Computed values

Task: estimate the HSE06 result for a neutral tellurium vacancy defect in rhombohedral La2PTe (space group R-3m, No. 166) (relative to the pure elements, supercell of 28 atoms) (remark: doubtful: it includes the strain energy of another functional's geometry).
Answer: defect formation enthalpy ΔH_f 4.25 eV

Task: estimate the r²SCAN result for a neutral cesium vacancy defect in hexagonal cesium hydride (CsH) (space group P6_3/mmc, No. 194) (36-atom cell, Cs-rich growth conditions).
Answer: defect formation enthalpy ΔH_f 3.00 eV

Q: What does HSE06+D3(BJ) give for a neutral native sulfur interstitial in monoclinic PtHf3S4Te4 (space group P2/m, No. 10) (relative to the pure elements, supercell of 24 atoms) (remark: doubtful: it includes the strain energy of another functional's geometry)?
A: The defect formation enthalpy ΔH_f is -0.24 eV.

Q: What does HSE06 give for a neutral Mo-on-Nb antisite in NbW6Mo (space group P4/mmm) (32-atom cell, from the pure elements) (remark: doubtful: it includes the strain energy of another functional's geometry)?
A: The defect formation enthalpy ΔH_f is 0.37 eV.

Q: What does HSE06 give for a neutral tellurium antisite on the bismuth site in monoclinic Bi2Sr2O2Te3 (space group C2/m, No. 12) (relative to the pure elements, supercell of 27 atoms) (remark: doubtful: it includes the strain energy of another functional's geometry)?
A: The defect formation enthalpy ΔH_f is 1.76 eV.

Q: What does r²SCAN+rVV10 give for a neutral titanium vacancy defect (site 2 of 2) in trigonal MoTiSeTe3 (space group P3m1, No. 156) (relative to the pure elements, supercell of 36 atoms)?
A: The defect formation enthalpy ΔH_f is 3.51 eV.

Task: estimate the MACE-MPA-0 (machine-learned potential) result for a neutral phosphorus vacancy defect (site 2 of 2) in rhombohedral ordered AlP0.4Sb0.6 (space group R3m, No. 160) (relative to the pure elements, supercell of 70 atoms).
Answer: defect formation enthalpy ΔH_f 2.58 eV

Q: What does HSE06+D3(BJ) give for a neutral platinum vacancy defect (site 1 of 2) in triclinic Pt2TiTa2Se10 (space group P1, No. 1) (relative to the pure elements, supercell of 30 atoms) (remark: doubtful: it includes the strain energy of another functional's geometry)?
A: The defect formation enthalpy ΔH_f is 2.88 eV.

Task: estimate the r²SCAN result for a neutral iron vacancy defect in monoclinic IrFeCa2O6 (space group C2/m, No. 12) (relative to the pure elements, supercell of 40 atoms) (remark: not the ground state; doubtful).
Answer: defect formation enthalpy ΔH_f 4.61 eV

Q: What does r²SCAN give for neutral interstitial nitrogen in orthorhombic RhMg2 (space group Cmcm, No. 63) (36-atom cell, Mg-rich growth conditions)?
A: The defect formation enthalpy ΔH_f is 0.19 eV.

Task: estimate the PET-MAD-S 1.6 (machine-learned potential) result for a neutral zirconium antisite on the germanium site in orthorhombic Zr5Ge2Sb (space group Fmmm, No. 69) (relative to the pure elements, supercell of 32 atoms).
Answer: defect formation enthalpy ΔH_f 3.29 eV

Task: estimate the HSE06 result for a neutral nitrogen vacancy defect in tetragonal Au2Sr4N (space group I4/mmm, No. 139) (relative to the pure elements, supercell of 35 atoms) (remark: doubtful: it includes the strain energy of another functional's geometry).
Answer: defect formation enthalpy ΔH_f 1.02 eV

Q: What does PBEsol give for a neutral magnesium antisite on the tin site in hexagonal Sn3RhIr2Mg3 (space group P-62m, No. 189) (relative to the pure elements, supercell of 27 atoms) (remark: doubtful)?
A: The defect formation enthalpy ΔH_f is 0.41 eV.

Task: estimate the r²SCAN+rVV10+SOC result for a neutral Zn vacancy in Nb4AuZnC2 (space group P-6m2) (32-atom cell, from the pure elements) (remark: doubtful: it includes the strain energy of another functional's geometry).
Answer: defect formation enthalpy ΔH_f 2.58 eV

Task: estimate the PBEsol result for a neutral aluminum vacancy defect (next to 5 Al, 4 Cu and 2 Ir) in monoclinic Al5Cu3Ir2 (space group C2/m, No. 12) (relative to the pure elements, supercell of 30 atoms).
Answer: defect formation enthalpy ΔH_f 2.67 eV

Q: What does PBEsol give for a neutral Ca vacancy (site 2 of 4) in Ca6RhPt (space group Amm2) (24-atom cell, from the pure elements)?
A: The defect formation enthalpy ΔH_f is 1.82 eV.

Q: What does PBEsol give for a neutral tellurium vacancy defect (site 2 of 2) in hexagonal Mo6CaTe6 (space group P-6, No. 174) (relative to the pure elements, supercell of 26 atoms)?
A: The defect formation enthalpy ΔH_f is 2.65 eV.

Task: estimate the HSE06 result for a neutral platinum vacancy defect (next to 12 Mo) in monoclinic Pt3Mo8W (space group P2/m, No. 10) (relative to the pure elements, supercell of 24 atoms) (remark: doubtful: it includes the strain energy of another functional's geometry).
Answer: defect formation enthalpy ΔH_f 4.47 eV

Q: What does MACE-MPA-0 (machine-learned potential) give for a neutral silver vacancy defect in tetragonal Ga2AgRh2 (space group P4/mbm, No. 127) (relative to the pure elements, supercell of 30 atoms)?
A: The defect formation enthalpy ΔH_f is 0.33 eV.

Task: estimate the PET-OMat-S (machine-learned potential) result for a neutral platinum vacancy defect (5-fold site) in orthorhombic PdPt3Ca2Si4 (space group C222, No. 21) (relative to the pure elements, supercell of 30 atoms).
Answer: defect formation enthalpy ΔH_f 2.97 eV

Q: What does optPBE-vdW give for a neutral native magnesium interstitial in cubic In7Mg (space group Fm-3m, No. 225) (32-atom cell, Mg-rich growth conditions) (remark: doubtful: it includes the strain energy of another functional's geometry)?
A: The defect formation enthalpy ΔH_f is 1.09 eV.

Q: What does r²SCAN give for a neutral Pd vacancy (site 3 of 3) in Pd5Au (space group C2/m) (36-atom cell, Au-rich)?
A: The defect formation enthalpy ΔH_f is 1.09 eV.

Task: estimate the r²SCAN+SOC result for a neutral rhodium antisite on the gallium site in monoclinic Ga2Rh4La3 (space group C2/m, No. 12) (relative to the pure elements, supercell of 27 atoms) (remark: doubtful: it includes the strain energy of another functional's geometry).
Answer: defect formation enthalpy ΔH_f 0.96 eV

Task: estimate the r²SCAN+SOC result for a neutral yttrium antisite on the ruthenium site (site 2 of 2) in orthorhombic AuRu2Y5 (space group Fmmm, No. 69) (relative to the pure elements, supercell of 32 atoms) (remark: doubtful: it includes the strain energy of another functional's geometry).
Answer: defect formation enthalpy ΔH_f 2.68 eV